Nb14PtSn intermetallic in Cmmm by DFT-HSE06 → formation energy per atom -0.16 eV per atom
BaPtAuBi2 intermetallic in P21/m by BLYP (remark: doubtful: it includes the strain energy of another functional's geometry) → formation energy per atom -0.57 eV per atom
Li2PbS2Se in Cmc21 by DFT-HSE06 → formation energy per atom -0.79 eV per atom
In3Al2P4As in Imm2 by AM05 (remark: doubtful: it includes the strain energy of another functional's geometry) → formation energy per atom -0.31 eV per atom
BiSbIn2O6 in R3 by MACE-MPA-0 (machine-learned potential) → formation energy per atom -1.53 eV per atom
NbCoP (niobium cobalt phosphide) in Pnma by DFT-r2SCAN → formation energy per atom -0.89 eV per atom
AgCu2 intermetallic in I4/mmm by r2SCAN+SOC (remark: doubtful: it includes the strain energy of another functional's geometry) → formation energy per atom 0.09 eV per atom
Sc6Zn6Sn2Si in C2/m by SCAN → formation energy per atom -0.52 eV per atom
Nb2CrB2 (niobium chromium boride) in P4/mbm by MACE-MPA-0 (machine-learned potential) → formation energy per atom -0.65 eV per atom
Y2CoAl intermetallic in P4/mmm by WC (remark: doubtful: it includes the strain energy of another functional's geometry) → formation energy per atom -0.25 eV per atom
Ni4CoAu2In3 intermetallic in Pm by MACE-MPA-0 (machine-learned potential) → formation energy per atom 0.04 eV per atom
IrCoPtAl intermetallic in P4mm by PET-OMat-S (machine-learned potential) → formation energy per atom -0.46 eV per atom